Simulation summary

compound  space group  method  remark  highest Γ-point phonon frequency [cm^-1]
Cs2K2HgSb2  R-3m  r2SCAN  without LO-TO splitting  190
Zr₂WRu₃Si₃  Amm2  MACE-MPA-0 (machine-learned potential)  without LO-TO splitting  402
Fe₂CoPt₃  P2/m  EAM (force field)  without LO-TO splitting  239
Mg2CuAlTe4  I-42m  vdW-DF  without LO-TO splitting  292
FeIr₄Al₃  P4/mmm  MACE-MPA-0 (machine-learned potential)  without LO-TO splitting  366
YSe  Pm-3m  r2SCAN  without LO-TO splitting  132
MgMn₃SeTe₃  Amm2  MACE-MPA-0 (machine-learned potential)  not the ground state; without LO-TO splitting  248
FePd  R-3m  EAM (force field)  without LO-TO splitting  245
Ba₂CoZnN  P4/mmm  PBEsol  without LO-TO splitting  797
Sr₄Ni₃P  Pmm2  PET-OMat-S (machine-learned potential)  without LO-TO splitting  324
Re₂Ag  Fmmm  PET-OMAD-S (machine-learned potential)  without LO-TO splitting  206
IrCuS₄  P2/m  PBEsol  without LO-TO splitting  416
MgNiN  P4/mmm  MACE-MPA-0 (machine-learned potential)  without LO-TO splitting  814
CsRbPdSi2  P3m1  r2SCAN  without LO-TO splitting  652
Nb₂MoIr  Fm-3m  r2SCAN  without LO-TO splitting  218
Pb₃Be₂S₅  C2/m  SevenNet-l3i5 (machine-learned potential)  without LO-TO splitting  608